Calculated properties

AlTa6C3S6 [C2/m] by r2SCAN → ħω_p (intraband, unscreened) 3.84 eV, lowest bare plasma energy over all polarisations 1.89 eV, position of the lowest plasmon resonance 22.58 eV, solar absorptance at zero transmittance 53 %, visible light transmission (VLT) through a 10 nm film 48 %, width of the photon-energy range with hyperbolic dispersion 0.97 eV
RbKAgP [P21/m] by r2SCAN+rVV10 → volume 28.9 A^3/atom
Ag2Cs2Te4U [C2/m] by r2SCAN+rVV10 → volume 34.8 A^3/atom
BaCaGaIr [R3m] by r2SCAN+rVV10 → absorptive part of the interband relative permittivity at 3 eV 5.2, absorptive part of the interband relative permittivity at 5 eV 3.1
KNiSe3U [Cmcm] by r2SCAN+rVV10 → Ni local moment -0.83 Bohr magnetons, U local moment 1.94 Bohr magnetons
MgZrRuSn [F-43m] by HSE06 → calculated energy band gap 1.31 eV
La3Cu4Ga7 [C2/m] by r2SCAN → density of states at the Fermi level 0.47 per eV per atom
LaNiRh2Sc2Sn3 [Amm2] by r2SCAN → plasma energy ħω_p 3.10 eV, RMS Fermi velocity 4.05 ×10⁵ m/s, ρ0λ product 22.7 ×10⁻¹⁶ Ω m², lowest plasma frequency ωp 2.13 eV, max. plasma freq. 4.35 eV, best-axis ρλ 12.1 ×10⁻¹⁶ Ω m²
GaScTa [P4/nmm] by r2SCAN → lightness (L*) 79, a* 1, color parameter b* 6, CIE 1976 a,b chroma 7
TaVW [Imma] by r2SCAN → ħω_p (intraband, unscreened) 4.38 eV, lowest bare plasma energy over all polarisations 4.11 eV, position of the lowest plasmon resonance 22.55 eV, solar absorptance at zero transmittance 41 %, visible light transmission (VLT) through a 10 nm film 11 %, width of the photon-energy range with hyperbolic dispersion 0.00 eV
BaGaNaS3 [Pnma] by r2SCAN → shortest Ga–S distance 2.23 Å, shortest Na–S distance 2.74 Å, shortest Ba–S distance 3.18 Å
Cu3Te8 [R-3] by r2SCAN+rVV10 → volume 25.0 A^3/atom
Hf2GaTe [Cmcm] by r2SCAN+rVV10 → ρλ along the worst axis 46.9 ×10⁻¹⁶ Ω m²
C4H11BBrF4N [P21/m] by r2SCAN+rVV10 shifted to the HSE06 gap → long-wavelength refractive index 1.54, electronic contribution to the dielectric constant 2.36, n at 589 nm 1.55, Δn(λ → ∞) 0.081, birefringence (λ = 589 nm) 0.086, Abbe's number 74
AuCsO8S2 [P21/c] by r2SCAN+SOC → SOC-corrected r2SCAN band gap 2.24 eV
AgCu4Ga3Y2 [P-4m2] by r2SCAN → bulk modulus B0 102 GPa